First-principles data

We ran hybrid DFT (HSE06) on the (11-20) surface of MnHgSe2 [R-3m] (8.4 Å film) and found that its work function φ is 5.48 eV.
When a sheet of PtPdTe3Se [P3m1] (3 layers) is calculated with rVV10 (remark: doubtful), the work function φ is 5.48 eV.
When L10 NiFe (110) [P4/mmm, tetragonal] (film 3.5 angstroms in thickness) is calculated with DFT (PBEsol), the work function φ is 4.78 eV.
When FeZn2 (010) [Cmcm, orthorhombic] (film 13.9 angstroms in thickness) is calculated with hybrid DFT (HSE06) (remark: doubtful), the work function φ is 3.99 eV.
We ran DFT (r2SCAN) on a (001) slab of MoIrAl (thickness ≈ 11 Å, indexed as {10-10} in the underlying hexagonal cell) and found that its work function φ is 5.05 eV.
When Co2PdAl3 (110) [P4/mmm, tetragonal] (film 5.9 angstroms in thickness) is calculated with r2SCAN+rVV10, the work function φ is 4.93 eV.
We ran DFT (PBEsol) on TaPdZn2 (110) [P4/mmm, tetragonal] (film 4.1 angstroms in thickness) (remark: doubtful: the k-mesh, or the interpolation on it, may be too coarse) and found that its work function φ is 4.40 eV.
We ran DFT (r2SCAN) on AgAl (100) [C2/m, monoclinic] (film 4.1 angstroms in thickness) and found that its work function φ is 4.32 eV.